Computed values

| Compound | Case | Method | Remark | Initial-state chemical shift of the O 1s binding energy from its mean in the defect-free film [eV] | O 1s binding energy shift in the initial-state approximation, relative to the same atom without the defect [eV] |
|---|---|---|---|---|---|
| amorphous Ga-Zn oxide (Ga:Zn = 2:1) | O atom (bonded to 3 Ga; 3.14 Å from the defect) at an O vacancy (charge +2; the missing O was bonded to 2 Ga and 1 Zn; nearest metals Ga at 2.0 Å, Ga at 2.3 Å, Zn at 2.5 Å, Ga at 3.1 Å and Ga at 3.4 Å) | DFT-r2SCAN | not checked against measurements; a learned potential made the glass; includes a lasting rearrangement of the glass; without the cell's charged background, about 0.2 eV higher per unit of positive charge; with the core hole its sign may differ | 0.76 | 0.26 |